First-principles data

gas-phase dissociation Zr(OiPr)2 → Zr(OiPr) + OiPr | r2SCAN-D4//ωB97X-D3(BJ) (remark: not checked against measurements; a ground state's spin is unsure) | bond dissociation energy at 0 K: 4.95 eV